DFT results

r2SCAN+rVV10 gives rock salt-type AlN:Li,Hf (2.08% Li, 4.17% Hf, relative to all cations) (stress-free, one quasi-random Al45Hf2LiN48 cell) a volume per cation site of 16.85 Å^3.
harmonic transition-state theory on rev-vdW-DF2 predicts that the reaction SiH3Cl* → SiH3* + Cl* on Si-terminated TaSi2(10-12) precovered with 3.9 N(CH3)2 per nm² (1.53 nm² cell) (remark: this method missed its lab check on clean surfaces' barriers; a pose with a barely broken bond is lower; an adsorbed state may be short-lived; the layer rearranges into a higher form than its reference, and a lower one may exist) has a log10(kf/s⁻¹) at 200 °C of 0.9, a log10(kf/s⁻¹) at 300 °C of 2.6 and a log10(kf/s⁻¹) at 400 °C of 3.7.
rev-vdW-DF2 predicts that the reaction Ni(iPr-dad)2* + O* → Ni(CH3CH(CH3)NCHCHNC(CH3)CH3)(iPr-dad)* + OH* on Ni(111) (iPr-dad: 1,4-diisopropyl-1,4-diazabutadiene) has a zero-point energy contribution to the forward activation barrier of -0.18 eV.
r2SCAN+rVV10//rev-vdW-DF2 predicts that the reaction W((CH3)3CN)2(N(CH3)2)2* → W((CH3)3CN)2(CH3NCH2)(N(CH3)2)* + H* on Si-terminated tetragonal WSi2(112) (remark: the same calculation in rev-vdW-DF2 missed its lab check) has a transition-state energy relative to the gas-phase reactant of -1.70 eV.
r2SCAN+rVV10//rev-vdW-DF2 gives CH3CCH2* dissociation to CH2CCH2* and H* on Mo/Si-terminated t-MoSi2(110) (remark: the same calculation in rev-vdW-DF2 missed its lab check) an activation energy (Ea) relative to the adsorbed reactant state of 0.28 eV.
HSE06 ΔSCF on r2SCAN+rVV10 geometries gives a C atom (in C9H21O3Ti; bonded to 3 H and C; one of 6 alike) of the adsorbed product of the step O-H* + Ti(OiPr)4 → O-Ti(OiPr)3* + iPrOH on hydroxylated (-111) surface of monoclinic HfO2 with 2.3 terminal and 2.3 bridging OH groups per nm² (coverage 0.76 per nm²) (remark: not checked against measurements; the product may have lower forms) a core-level C 1s binding-energy shift (relative to C bonded to 3 H and C in gaseous Ti(OiPr)4) of -0.35 eV.
HSE06 gives Pt in an interstitial position in gallium(III) phosphide (remark: a lower state may be missing; spin-orbit coupling matters here, and is left out; less sure for a partly filled d or f shell; a charge may not be stable; this method missed its lab check) an ε(+2/+1) − Ev of 0.04 eV and an Ec − ε(+2/+1) of 2.22 eV.
B3LYP-D4/C-PCM with 12 explicit outer waters predicts that aqueous-phase [WO(C2H3O2)(OH)2(H2O)2] (octahedral, doublet, ligand bound by 1 carboxyl O; ligand, in any protonation state: acetate) has an avg. d(W–O_carboxyl) of 2.101 angstrom, a ⟨r(W–O_oxo)⟩ of 1.725 angstrom, an average W–OH bond length of 1.968 angstrom, a mean W–O(H2O) bond length of 2.207 angstrom, a H-bond count with outer waters (solute as donor) of 4 and a count of accepted hydrogen bonds from outer-sphere water of 5.
RPBE//rev-vdW-DF2 gives HCHO on Cp-precovered Ir(111) (1.9 Cp/nm²) (1.61 nm² cell) (remark: the same calculation in rev-vdW-DF2 missed its lab check on clean surfaces; an adsorbed state may be short-lived; the layer has a lower arrangement that the search missed; the clean surface's cell may differ in width) an adsorption energy difference from the bare surface (positive if weaker) of 0.15 eV.
r²SCAN predicts that a Zn atom (bonded to 4 O; 1.86 Å from the defect) at an O vacancy (charge +2; the missing O was bonded to 4 Zn; nearest metals Zn at 1.9 Å, Zn at 2.0 Å, Zn at 2.1 Å, Zn at 2.9 Å and Zn at 3.3 Å) in amorphous indium zinc oxide with an atomic In:Zn ratio of 1:5 (remark: not checked against measurements; a learned potential made the glass; without the cell's charged background, about 0.2 eV higher per unit of positive charge; with the core hole its sign may differ) has a Zn 1s binding energy shift in the initial-state approximation, relative to the Zn mean in the pristine film of 0.33 eV and a defect-induced initial-state shift in the Zn 1s binding energy of the same atom of 0.16 eV.
PBEsol on r2SCAN geometries gives interstitial F at the I2 stacking fault on (0001) in Os [P63/mmc] (remark: not checked against measurements) an E_seg at the most favorable fault site, negative for attraction to the fault of -2.218 eV.
HSE06 at r2SCAN's lattice predicts that a Ga substitutional adjacent to Li in an interstitial position in elemental silicon (charge 0, C3v symmetry) has a Li–Ga bond length at the defect (64-site supercell, single k-point) of 2.386 angstrom.
PBEsol gives a single Ti adatom on Au(111) (remark: the same calculation in r2SCAN+rVV10 missed its lab check on metal adatoms; the adatom is metastable, as it's lower once it enters or rearranges the surface) an adsorption energy relative to the free atom (negative = bound) of -4.306 eV.
HSE06 on r2SCAN geometries predicts that the recoil ejection of OH from the surface of GaN(10-10) terminated by one OH per surface Ga atom and one H per surface N atom (kick along the outward normal to the group OH as a whole, which has 1 O-Ga bond to the surface and whose O lies 0.48 Å below the highest atom, 0.99 nm² cell at 0 K) (remark: not checked against measurements) has an unrelaxed removal energy of neutral OH (all atoms fixed) of 4.89 eV.
harmonic transition-state theory on optB88-vdW//rev-vdW-DF2 gives the CH2N* → HCN* + H* step on the (001) face of Al/Cu-terminated η2-CuAl, indexed with b < c < a (remark: the same calculation in rev-vdW-DF2 missed its lab check on barriers) a log10(kf/s⁻¹) at 200 °C of 1.7, a log10(kf/s⁻¹) at 300 °C of 3.6, a log10(kf/s⁻¹) at 400 °C of 5.0 and a log₁₀(k_−1/s⁻¹), reverse step, per site with θ = 1 for each reacting adsorbate, T = 300 °C of 6.8.
transition-state theory with Eckart tunneling on PW6B95-D3(BJ)//ωB97X-D3(BJ) predicts that gas-phase ligand exchange between VCl4 and Al(C2H5)3 to form V(C2H5)Cl3 and Al(C2H5)2Cl (remark: not checked against measurements; part of the path wasn't followed, so the barrier may be higher; overstated, as the saddle lies below the reactants) has a base-10 logarithm of the limiting high-pressure rate constant k∞ in cm³ molecule⁻¹ s⁻¹ at 100 °C of -11.9, a base-10 logarithm of the limiting high-pressure rate constant k∞ in cm³ molecule⁻¹ s⁻¹ at 200 °C of -12.6, a base-10 logarithm of the limiting high-pressure rate constant k∞ in cm³ molecule⁻¹ s⁻¹ at 300 °C of -13.1 and a base-10 logarithm of the limiting high-pressure rate constant k∞ in cm³ molecule⁻¹ s⁻¹ at 400 °C of -13.3.
r2SCAN ΔSCF on HSE06 geometries predicts that a Ga atom (bonded to 1 H at 1.76 Å and 4 N at 2.00 to 2.01 Å; bonded to the added H; 4.0 Å into the GaN from the interface at the N face (000-1) of GaN) at interstitial H (charge -1; 4.6 Å into the GaN from the interface at the N face (000-1) of GaN) in a stack of Si3N4/GaN stack with interfaces on the polar GaN faces (remark: atoms' shifts narrowly missed their lab check; one small model of the interface) has a Ga 2p core-level shift relative to the same atom in the defect-free structure of -0.77 eV.
rev-vdW-DF2//r2SCAN+rVV10 gives SiH3(NMe2) adsorbed on hydroxylated monoclinic ZrO2(001), with 7.5 bridging OH per nm² (coverage 0.93 per nm², intact) (remark: not checked against measurements; at best metastable, as a reacted form is lower in r2SCAN+rVV10) an E_ads (negative for stable adsorption) of -0.69 eV.
r²SCAN predicts that GaP (F-43m) with a substitutional germanium concentration of 1.5×10²¹ cm⁻³ (6.25% of the gallium sublattice) (periodic array of neutral dopants, at the undoped r2SCAN lattice) (remark: not checked against measurements; rough, as the carriers share unlike valleys) has an average linear lattice expansion if the cell were free to relax of 0.122 %, a relative change in lattice parameter per unit dopant concentration of 0.79 Å^3 and a calculated ΔEg from dopant-induced strain only of 0.006 eV.
r²SCAN gives Ru substituting for Si at the (101) twin boundary in MnP-type NiSi (one solute atom per 1.01 nm²) (remark: not checked against measurements; may depend strongly on the coverage; the solute relaxes over 1 Å off that site) an E_seg at the most stable segregation site, relative to a substitutional site in bulk NiSi (negative if bound) of -1.33 eV.
PBEsol on r2SCAN geometries gives Au in an interstitial position in cubic ruthenium monosilicide [Pm-3m, cubic] (remark: not checked against measurements; it pushes an atom of Si off its site) an Au defect formation energy (reference: elemental bulk Au) of 8.47 eV.
r2SCAN molecular dynamics gives the recoil ejection of H from the surface of β-Si3N4(0001):NH2,NH (6.0 and 6.0 nm⁻²) with 1.3 nm⁻² HF then added (kick along the outward normal to the H atom and not to its ligands, which has 1 H-F bond to the surface or its ligands and lies 1.54 Å below the highest atom, 1.50 nm² cell at 0 K) (remark: not checked against measurements; it passes close to another atom; a weaker kick sends it skimming sideways, and might free it in the end) a threshold recoil energy Eth of 6.85 eV and a ratio of the recoil energy threshold to the removal energy with atoms held fixed of 1.26.
PBEsol on HSE06 geometries predicts that a Mg atom occupying a B lattice site adjacent to a N-site vacancy in zinc-blende boron nitride (charge +1, spin 1/2, about C3v symmetry, nucleus: B with 4 N at 1.54 to 1.61 Å, 2.37 Å from the atom with the most spin, mean of 6 alike) has a ¹¹B Fermi contact term A_iso of 4.99 MHz, a ¹¹B anisotropic hyperfine constant b (A∥ = a + 2b) of 1.01 MHz, a ¹¹B nuclear quadrupole coupling eQV_zz/h of 0.76 MHz and a net spin within the atom's Voronoi cell of 0.008 electrons.
r2SCAN+rVV10 predicts that a free-standing (111) slab of polar orthorhombic (Pca21) Hf0.5Zr0.5O2 with 6 cation layers (polar axis c, Hf and Zr in alternate planes, with 1 × (OH⁻ added on the positive face and H⁺ added on the negative face), doped with 1 La for Hf and 1 interstitial H per 45 Å² cell, dopants in the middle layers) (remark: not checked against measurements) has an average ECN of La of 7.1, a ⟨d_bond⟩ of La of 2.395 angstrom, a mean La Bader charge of 2.16 e, a shortest interatomic distance between La and H of 3.86 angstrom and a bond-vector change averaged over bonds far from the dopants of 0.02 angstrom.